Cu3Au-type Pt3Cd: theory against experiment

### Lattice constant a
| source | value | notes |
|---|---|---|
| measured | 3.977 Å | α', ordered Cu3Au type |
| r²SCAN | 4.005 Å | calculated |
| GGA-PBEsol | 3.981 Å | calculated |
| GGA-PBE | 4.04 Å | calculated |